DFT results

* Rb5ClI4 (Immm), (001) surface, 12.7 Å film: WC CBM depth below vacuum 1.1 eV
* AgCuPt2Mn4 (C222, No. 21): optB86b-vdW (remark: not the ground state; doubtful: it includes the strain energy of another functional's geometry) enthalpy of formation 0.0 eV atom⁻¹